Computed values

Formula  Space group  Method  Remark  Energy of mixing from PtPd3Ge2Si2 and PtIr3Ge2Si2 in the Pm structure [meV/atom]
PtIr2PdGe2Si2  Pm  SCAN  doubtful: it includes the strain energy of another functional's geometry  -33.20
PtIrPd2Ge2Si2  Pm  DFT-PBE  doubtful: it includes the strain energy of another functional's geometry  -10.67